Calculated properties

CH$_{3}$CO(ads) → CH$_{3}$C(ads) + O(ads) on Al/Cu-terminated η2-CuAl(001) in the b < c < a axis setting; optB88-vdW//rev-vdW-DF2 (remark: the same calculation in rev-vdW-DF2 missed its lab check); activation barrier from the adsorbed reactant 0.69 eV
(001)-oriented SrVO$_{3}$/P4mm-PbZr$_{0.5}$Ti$_{0.5}$O$_{3}$/SrVO$_{3}$ heterostructure with SrO-terminated electrodes under short-circuit boundary conditions, 17 cation planes thick, ending in (Zr,Ti)O2, ordered alloy, cubic perovskite SrVO3 strained to fit the film, abrupt single-domain model, planes counted from the interface that the polarization points away from; r2SCAN+rVV10 (remark: not checked against measurements); density of states at the Fermi level in cation plane 7 6.1e-08 per eV per cation; density of states at the Fermi level in cation plane 8 6.6e-08 per eV per cation; density of states at the Fermi level in cation plane 9 1e-06 per eV per cation; density of states at the Fermi level in cation plane 10 2.5e-06 per eV per cation; density of states at the Fermi level in cation plane 11 3.1e-05 per eV per cation; density of states at the Fermi level in cation plane 12 0.00012 per eV per cation
HfO2 in Pca21, F on O's site next to Y on Hf's site, in its lowest form at each charge; hybrid DFT (HSE06) (remark: not checked against measurements); change in formation energy at a hydrostatic volume change of -1.5% (charge 0) 140 meV; change in formation energy at a hydrostatic volume change of +1.5% (charge 0) -136 meV; change in formation energy at -2% biaxial strain in the (001) plane (charge 0) 234 meV; change in formation energy at +2% biaxial strain in the (001) plane (charge 0) -220 meV; change in formation energy at -1% strain under uniaxial stress along [100] (charge 0) 38 meV; change in formation energy at +1% strain under uniaxial stress along [100] (charge 0) -36 meV
a-InGaZnO$_{4}$ with 6.9 surface OH sites per nm², band of the symmetric C-H stretch of CH2 bonded to C and Zn (one mode per cell) at the reacting site before the step O-H* + O-ZnEt* → (O)2Zn* + C2H6 (earlier: ZnEt2 binds at O-H and loses Et as C2H6), supercell cross-section 1.2 nm²; rev-vdW-DF2 (remark: not checked against measurements; one small patch, and a learned potential made the glass); infrared intensity (per cell, field normal to the surface) 6.8 km/mol
AlN in F$\bar{4}$3m, under uniaxial tension along [110], all other stress components relaxed; DFT (r2SCAN); strain energy (at 15% tensile strain) 171.9 meV/atom; strain energy (at 17.5% tensile strain) 218.1 meV/atom; strain energy (at 18.6% tensile strain) 238.5 meV/atom; strain energy (at 20% tensile strain) 263.9 meV/atom
H_i defect in amorphous In-Ti oxide, cation ratio In:Ti = 5:1; DFT (r2SCAN) (remark: a learned potential made the glass; not checked against measurements; only 6 of 18 sites gave a value); standard deviation over sites of the lowest single-hop barrier (charge -1, from H on metal to a hydroxyl) 0.34 eV
Al$_{3}$Sc in Pm$\bar{3}$m, H$_\text{i}$; DFT (r2SCAN) (remark: not checked against measurements); formation energy relative to that of H's most stable site (extreme Al-rich limit, where a native defect costs no energy) 0.14 eV
(101) surface of α-cristobalite SiO$_{2}$ with 4.9 Q³ silanols/nm², band of the Al-O stretch of O bonded to Al and Hf (mixed with the symmetric N-C stretch of CH3 bonded to N; Hf-O stretch of O bonded to Al and Hf; one mode per cell) at the reacting site after the step Al-O-H* + Hf(NMe2)4 → Al-O-Hf(NMe2)3* + HNMe2 (earlier: AlMe3 monomer binds at O-H and loses Me as CH4, then H2O replaces the grafted group's Me with OH, releasing CH4 (twice)), supercell cross-section 1.6 nm²; r2SCAN+rVV10 (remark: not checked against measurements; the product may have lower forms); infrared intensity (per cell, field normal to the surface) 76 km/mol
hydroxylated rutile SnO$_{2}$(110) at terminal and bridging OH coverages of 4.7 and 4.7 per nm², reaction O-H* + SiH3(NiPr2) → O-SiH3* + HNiPr2 (first ligand exchange), periodic surface cell, 1.29 nm²; r2SCAN+rVV10 (remark: other bonds change too; sensitive to the slab's thickness); zero-point correction to the activation barrier (from the adsorbed state) -0.07 eV; zero-point correction to the transition-state energy (relative to the separated reactants) -0.06 eV; zero-point correction to the reaction energy (from the separated reactants to the separated products) 0.03 eV
Ga vacancy with added H near the interface of Al$_{2}$SiO$_{5}$ on GaN(0001), 3.5 Å from the Al$_{2}$SiO$_{5}$/Ga-face GaN(0001) interface (interface 1), on the GaN side; TASK (remark: one site in one model; a metastable level in HSE06; a broken-symmetry spin state; the same calculation in HSE06 missed its lab check); transition level above valence band of GaN (+1/0) 0.08 eV
non-crystalline In–Ga–Zn oxide with [In]:[Ga]:[Zn] = 10:1:1, O atom (bonded to 4 In; 2.74 Å from the defect) at an O vacancy (charge 0; the missing O was bonded to 4 In; nearest metals In at 1.7 Å, In at 2.0 Å, In at 2.5 Å, In at 2.9 Å and Zn at 3.7 Å); DFT (r2SCAN) (remark: not checked against measurements; a learned potential made the glass; with the core hole its sign may differ); initial-state O 1s binding-energy shift (relative to its element's mean in the defect-free film) 0.20 eV; initial-state O 1s binding-energy shift (relative to the same atom without the defect) 0.06 eV
(0001) face of hexagonal-phase La$_{2}$O$_{3}$ after hydroxylation, with OH at an areal density of 10.0 nm⁻², O atom (in C8H20N2OTa; bonded to H and Ta; accepting an H bond from O) of the adsorbed product of the step O-Ta(NtBu)(NEt2)2* + H2O → O-Ta(NtBu)(NEt2)(OH)* + HNEt2 (earlier: Ta(NtBu)(NEt2)3 binds at O-H and loses NEt2 as HNEt2), θ = 0.83 nm⁻²; PBEsol ΔSCF on r2SCAN+rVV10 geometries (remark: its lab check passed, but had no case like this; one of several forms of this termination; the surface is metastable, as it has a lower form; the substrate's O line converged slowly; the product may have lower forms; a little less sure, as it converged slowly); core-level O 1s binding-energy shift (relative to the substrate's own line) 3.01 eV
hydroxylated α-Al$_{2}$O$_{3}$(0001) surface (15.3 bridging OH nm⁻²), reaction O-H* + CoCp(CO)2 → O-Co(CO)2* + CpH (first ligand exchange), periodic surface cell, 1.37 nm²; HSE06-D3(BJ)//r2SCAN+rVV10 (remark: r2SCAN+rVV10 missed its lab check on barriers; includes a rearrangement after desorption); overall barrier (largest rise from any state to a later one, desorption included) 2.90 eV
non-crystalline In-Ga oxide of metal composition In:Ga = 3:1, In atom (bonded to 6 O; 3.88 Å from the defect) at an O vacancy (charge 0; the missing O was bonded to 2 In and 2 Ga; nearest metals Ga at 1.7 Å, In at 2.3 Å, Ga at 2.4 Å, In at 2.5 Å and Ga at 3.5 Å); DFT (r2SCAN) (remark: such values missed their lab check, which had only other elements; a learned potential made the glass; the structure isn't a minimum in HSE06; it may ionize in a larger cell); quadrupole coupling C_Q of ¹¹⁵In -258 MHz; field-gradient asymmetry η 0.62
h-BN, H$_\text{i}$-Mg$_\text{B}$ pair, at the measured lattice, charge -1, spin 1/2, about Cs symmetry, nucleus: N with 3 B at 1.45 to 1.51 Å and 1 Mg at 2.25 Å, 1.51 Å from the atom with the most spin; hybrid DFT (HSE06) (remark: this charge is never the stable one); principal ¹⁴N hyperfine value (smallest in size) 17.3 MHz; principal ¹⁴N hyperfine value (middle in size) 17.5 MHz; principal ¹⁴N hyperfine value (largest in size) 23.5 MHz; core-polarization part of the isotropic ¹⁴N hyperfine coupling -1.09 MHz
ZnO with dual cation substitution by Na (4.17%) and Y (4.17%) in the layered-hexagonal (h-BN-type) phase, layers held planar, σ = 0, single SQS configuration, Zn$_{44}$Na$_{2}$Y$_{2}$O$_{48}$; DFT (r2SCAN) (remark: not checked against measurements); lattice constant a 3.454 Å; lattice constant c 4.498 Å
Pca2₁ ZrO$_{2}$ with Ca on 3.12% and W on 3.12% of the cation sites, no applied stress, Zr$_{30}$CaWO$_{64}$ quasirandom supercell (one configuration), homogeneous reversal via polar-spacer layer interchange; DFT (PBEsol) (remark: the same calculation in r2SCAN+rVV10 missed its lab check; real films switch at far lower fields); intrinsic coercive field from the path's steepest slope (forward) 9.1 MV/cm; intrinsic coercive field from the path's steepest slope (backward) 8.5 MV/cm
bilayer of H-MoSTe (Te-Mo-S from the bottom) on H-MoSTe (S-Mo-Te from the bottom) in AbA BcB stacking, atomic planes listed from the bottom, A/B/C for anions and a/b/c for cations; r2SCAN+rVV10 (remark: not checked against measurements); electron transfer from the lower layer to the upper 0.44 ×10¹² cm⁻²
aqueous-phase scission of the germanium–oxygen bond in Ge(OH)$_{3}$-OGe(OH)$_{3}$ (a molecular model for GeO$_{2}$) by the HF$_{2}$⁻ ion, 1 M etchant, 2 more waters treated explicitly, associative channel; PBE0-D3(BJ)/SMD//B3LYP-D4 (remark: this method missed its lab check); Gibbs energy of the reactant complex relative to the separated reactants (25 °C) -7.6 kJ/mol; Gibbs energy of the first transition state relative to the separated reactants (Ge-F forms and H transfer, 25 °C) 10.3 kJ/mol; Gibbs energy of the intermediate relative to the separated reactants (adduct, 25 °C) 3.5 kJ/mol; Gibbs energy of the second transition state relative to the separated reactants (Ge-O breaks and H transfer, 25 °C) 14.9 kJ/mol; Gibbs energy of the product complex relative to the separated reactants (25 °C) -18.6 kJ/mol
InN (000$\bar{1}$) face covered with adsorbed hydrogen, reaction Ga(C2H5)3(g) + H* → Ga(C2H5)2* + C2H6(g) (exchange with a surface group; the molecule's C atom bonds to the surface group's H atom, and the rest of the molecule stays on the surface) at a surface N atom, 75% H coverage of the top-layer atoms, lateral cell area 1.30 nm²; HSE06-D3(BJ)//r2SCAN+rVV10 (remark: not checked against measurements); activation barrier (from the adsorbed state) 1.53 eV; transition-state energy (relative to the separated reactants) -0.65 eV; reverse barrier (from the adsorbed products) 0.73 eV
MgZn$_{3}$Se$_{4}$ in P$\bar{4}$3m, vanadium on the Mg site, ordered structure, atoms exchanged with the bulk elements; hybrid DFT (HSE06) (remark: a hybrid suits this metal reservoir poorly; not checked against measurements); formation energy with Fermi level in mid gap 0.81 eV; most stable charge with Fermi level in mid gap 1 e; formation energy with Fermi level at valence band top (charge +1) -0.51 eV; formation energy with Fermi level at valence band top (charge 0) 0.97 eV
gaseous NbCl4(NHMe2), name: tetrachloro(dimethylamine)niobium; ωB97M-V//ωB97X-D3(BJ) (remark: not checked against measurements); adiabatic ionization energy 7.41 eV
WCl5 adsorbed on bare Ta(110), coverage 0.81 per nm², intact; r2SCAN+rVV10 (remark: at best metastable, as a reacted form is lower in r2SCAN+rVV10); deformation energy of the surface 0.41 eV; deformation energy of the adsorbate 3.26 eV; interaction energy of the deformed adsorbate and surface -11.61 eV; nonlocal dispersion term of the adsorption energy -0.95 eV; zero-point energy change on adsorption 0.01 eV; highest harmonic wavenumber of the adsorbate 332 cm-1
clean Ir(111), Br atom (bonded to Ti, and to Ir of the surface; one of 3 alike) of intact adsorbed TiBr4, θ = 0.98 nm⁻²; RPBE ΔSCF on r2SCAN+rVV10 geometries (remark: its lab check passed, but had no case like this); core-level Br 3d5/2 binding energy (from the Fermi level, calibrated to one measured line) 68.68 eV